1. interstitial C at the hcp Ru (12 -10 -2 3)/(-4 -6 10 13) asymmetric 53° boundary, MLIP stability rank 90/123 (rank 1 most stable), solute coverage 0.77 atoms/nm²: r2SCAN meta-GGA shortest C-Ru contact 1.97 Å, net atomic charge of the C solute from Bader analysis -0.90 e, volume of the Voronoi polyhedron around the C solute 8.2 Å3